Computed values

clean copper (111) surface, RuO4 adsorbed on a full inhibitor layer of thiophene (bound by thiophene → C4H3S* + ½ H2; 4.7 per nm²), less one molecule per cell,, 1.48 nm² supercell, gas pressure 10 Pa
functional: transition-state theory on r2SCAN+rVV10
remark: not checked against measurements; with estimated vibrations
log10(equilibrium coverage) of the molecularly adsorbed species at 250 °C, as a fraction of sites and with reactions neglected: 0.0

amorphous Si3N4 with 4.3 F and 4.3 NH per nm², reaction N-H* + Mo(PhEt)2 → N-Mo(PhEt)(PhEt·H)* (Mo(PhEt)2 = bis(ethylbenzene)molybdenum), 1.16 nm² cell, gas at 10 Pa
functional: transition-state theory on HSE06-D3(BJ)//r2SCAN+rVV10
remark: r2SCAN+rVV10 missed its lab check on sticking probabilities; a lower path may exist; crowded by its periodic images; its edge-sharing tetrahedra may be unusually reactive; one patch of a glass that a learned potential made; the slab has a lower form; with estimated vibrations
log10 of the first-order rate constant for reaction of the adsorbed species, in s⁻¹, at 250 °C: -10.0

H-passivated Ge(100)-2×1 with each dimer atom bonded to one H, Si2H6 adsorbed, 1.28 nm² periodic slab model
functional: HSE06-D3(BJ)//r2SCAN+rVV10
remark: not checked against measurements
ΔE_ads for the molecularly adsorbed state (negative = stable): -0.56 eV

bare Ru(10-10), bis(ethylcyclopentadienyl)ruthenium adsorbed on a full inhibitor layer of aniline (bound by aniline → C6H6N* + ½ H2; 3.3 per nm²), less one molecule per cell,, 0.92 nm² cell, gas at 10 Pa
functional: transition-state theory on r2SCAN+rVV10
remark: not checked against measurements; crowded by its periodic images; r2SCAN+rVV10's magnetism here may be an artefact; with estimated vibrations
log10(equilibrium coverage) of the molecularly adsorbed species at 250 °C, as a fraction of sites and with reactions neglected: -2.0

clean rhodium (111) surface, HfCl4 adsorbed on a full inhibitor layer of butanethiol (bound by BuSH → C4H9S* + ½ H2; 7.0 per nm²), less one molecule per cell,, 0.99 nm² periodic slab model
functional: transition-state theory on optB88-vdW//r2SCAN+rVV10
remark: not checked against measurements; its electronic state is in doubt; r2SCAN+rVV10's magnetism here may be an artefact; the reference layer relaxed to a lower form; with estimated vibrations
lg(k_des/s⁻¹), molecular desorption, T = 150 °C: 11.6
lg(k_des/s⁻¹), molecular desorption, T = 250 °C: 12.6

amorphous SiO2 surface bearing 4.1 OH groups per nm², bis(ethylcyclopentadienyl)ruthenium adsorbed on a full inhibitor layer of phenylphosphonic acid (bound by PhPO3H2 + OH* → PC6H6O3* + H2O; 3.4 per nm²), 1.45 nm² periodic slab model
functional: transition-state theory on r2SCAN+rVV10
remark: not checked against measurements; one patch of a glass that a learned potential made; the slab has a lower form; with estimated vibrations
Arrhenius E_a for molecular desorption at 250 °C: 0.57 eV
lg(A/s⁻¹) for desorption of the undissociated molecule, T = 250 °C: 18.2
lg(k_des/s⁻¹), molecular desorption, T = 150 °C: 11.4
lg(k_des/s⁻¹), molecular desorption, T = 250 °C: 12.7

native cobalt oxide, modelled as wurtzite CoO(0001) with 5.7 bridging OH/nm², inhibitor layer of bis(dimethylamino)dimethylsilane (bound by SiMe2(NMe2)2 + H* → SiC4H12N* + C2H7N), 1.40 nm² periodic slab model
functional: HSE06-D3(BJ)//r2SCAN+rVV10
remark: r2SCAN+rVV10 missed its lab check on layers' densities and losses; this form may be reached only by further steps
reaction energy per added molecule from 0 to 0.7 per nm²: -1.22 eV

clean tungsten (110) surface, HfCl4 adsorbed on a full inhibitor layer of pyridine (bound by pyridine → C5H4N* + ½ H2; 4.7 per nm²), 1.48 nm² periodic slab model
functional: r2SCAN+rVV10
remark: the inhibitors move aside, over an unknown barrier
closest Hf···C contact, Hf of the molecule to C of an inhibitor: 2.33 Å
elevation of the precursor's Hf above the highest non-hydrogen atom of the undisturbed layer: 0.9 Å
q_Bader of the adsorbed molecule: -0.33 e

amorphous HfO2 with 6.7 OH per nm², reaction HfCl4 → HfCl3* + Cl* at a full inhibitor layer of 1,2-ethanedithiol (bound by ethanedithiol + OH* → C2H5S2* + H2O; 3.3 per nm²), 1.19 nm² cell
functional: optB88-vdW//r2SCAN+rVV10
remark: not checked against measurements; one patch of a glass that a learned potential made
TS energy relative to separated reactants: -0.24 eV
activation barrier relative to the adsorbed state: 0.96 eV
inhibitor-induced shift in transition-state energy (inhibited minus uninhibited surface, each at its best site): 1.76 eV
reaction energy before product desorption, relative to the separated reactants: -0.62 eV

ZnO(0001) (wurtzite, hydroxylated, bridging OH 5.6/nm²), reaction Hf(NEtMe)4 → Hf(NEtMe)3* + NEtMe* (with further changes of bonds; Hf(NEtMe)4 = tetrakis(ethylmethylamido)hafnium), 1.08 nm² periodic slab model
functional: HSE06-D3(BJ)//r2SCAN+rVV10
remark: not checked against measurements; other bonds change too; the polar slab has an unscreened field
ΔE, separated reactants → adsorbed products, annealed surface: -3.87 eV

Co native oxide, represented by wurtzite-structure CoO(0001) with a bridging OH density of 5.7 nm⁻², vs. amorphous SiO2 with an OH density of 4.1 nm⁻², initial uptake of Hf(NO3)4 with no inhibitor, P_prec = 10 Pa
functional: transition-state theory on optB88-vdW//r2SCAN+rVV10 (no better than guessing on published processes)
remark: r2SCAN+rVV10 missed its lab check on sticking probabilities; first steps on ideal surfaces, not a film's selectivity; one patch of a glass that a learned potential made; the limits are for a further step that takes 1 s or no time; the slab has a lower form; this approach missed its lab check on selectivity; this method nearly closes the oxide's gap; uptake on oxidised Co may be too high
lower end of the estimated range of log10 of the oxidised Co versus SiO2 uptake-rate ratio at 150 °C: 0.0
upper limit of log10 of the uptake rate on oxidised Co over that on SiO2 at 150 °C: 1.5

Si(100)-(2×1), with one H on each dimer atom, carrying the product of Si-H* + Ru(dmpd)2 → Si-Ru(dmpd)* + Hdmpd (with further changes of bonds), reaction RuH(dmpd)* + H2 → RuH2* + Hdmpd, 1.18 nm² supercell, gas pressure 10 Pa
functional: transition-state theory on rev-vdW-DF2//r2SCAN+rVV10
remark: not checked against measurements; other bonds change too; the precursor's own reaction is doubtful
E_A (Arrhenius) for volatile product desorption at 250 °C: 1.62 eV
base-10 logarithm of the product desorption rate constant in s⁻¹ at 250 °C: 4.2

clean (001) surface of C54-TiSi2, reaction Hf(NMe2)4 → Hf(NMe2)3* + NMe2* (Hf(NMe2)4 = tetrakis(dimethylamido)hafnium) at a full inhibitor layer of ethanol (bound by EtOH → C2H5O* + H*; 5.1 per nm²), less one molecule per cell,, 1.57 nm² periodic slab model
functional: rev-vdW-DF2//r2SCAN+rVV10
remark: not checked against measurements; a lower path may exist; from a constrained structure, not a true saddle; the slab has a lower form
TS energy relative to separated reactants: 0.69 eV
activation barrier relative to the adsorbed state: 1.42 eV
inhibitor-induced shift in transition-state energy (inhibited minus uninhibited surface, each at its best site): 3.31 eV

rutile SnO2(110) with 4.7 nm⁻² terminal OH and 4.7 nm⁻² bridging OH, reaction O-H* + RuO4 → O-RuO3(OH)*, 1.29 nm² periodic slab model
functional: HSE06-D3(BJ)//r2SCAN+rVV10
remark: r2SCAN+rVV10 missed its lab check on barriers; sensitive to the slab's thickness
activation barrier relative to the adsorbed state: 1.22 eV
TS energy relative to separated reactants: 0.70 eV

disordered RuO2 layer on Ru(0001), with 3.8 OH per nm² (a model of ruthenium's native oxide), carrying the product of O-H* + MoOF4 → O-MoOF3* + HF, H2 adsorbed, 1.57 nm² supercell, gas pressure 10 Pa
functional: transition-state theory on r2SCAN+rVV10
remark: not checked against measurements; one patch of a glass that a learned potential made
log10(equilibrium coverage) of the molecularly adsorbed species at 250 °C, as a fraction of sites and with reactions neglected: -7.2

Mo(110), with half a layer of O in threefold hollows (2×1), reaction [C4H9S]* + Ru(tmm)(CO)3 → [C4H9S]Ru(tmm)(CO)2* + CO (Ru(tmm)(CO)3 = tricarbonyl(trimethylenemethane)ruthenium) at a full inhibitor layer of butanethiol (bound by BuSH → C4H9S* + ½ H2; 5.0 per nm²), less one molecule per cell,, 1.82 nm² cell, gas at 10 Pa
functional: transition-state theory on optB88-vdW//r2SCAN+rVV10
remark: not checked against measurements; a higher saddle may lie on the way; an unconfirmed saddle; the reference layer relaxed to a lower form; with estimated vibrations
activation energy of the reaction from the adsorbed state, from the local Arrhenius slope at 250 °C: 2.13 eV
log10 of the first-order rate constant for reaction of the adsorbed species, in s⁻¹, at 250 °C: -8.0
log10 of the rate constant of the reverse reaction in s⁻¹ at 250 °C: 9.2
log10 of the reactive sticking probability at 250 °C: -20.6

clean (100) surface of TiN, reaction LaCp3 → C15H14La* + H* (by C-H scission, with the H going to the surface's N; LaCp3 = tris(cyclopentadienyl)lanthanum), 1.16 nm² supercell, gas pressure 10 Pa
functional: transition-state theory on rev-vdW-DF2//r2SCAN+rVV10
remark: this method missed its lab check on sticking probabilities; the product can fall back, so it assumes a further step that takes 1 s; with estimated vibrations
lg(r_net / s⁻¹) per site, competing pathways excluded, T = 150 °C: -10.7
lg(r_net / s⁻¹) per site, competing pathways excluded, T = 250 °C: -11.4
lg(r_net / s⁻¹) per site, competing pathways excluded, T = 350 °C: -11.8
lg(r_net / s⁻¹) per site, competing pathways excluded, T = 450 °C: -12.1

clean cobalt (0001) surface, reaction C2H5O* → C2H5* + O* at a full inhibitor layer of ethanol (bound by EtOH → C2H5O* + ½ H2; 5.4 per nm²), 1.47 nm² periodic slab model
functional: RPBE//r2SCAN+rVV10
remark: r2SCAN+rVV10 missed its lab check on layers' densities and losses
activation energy barrier: 1.44 eV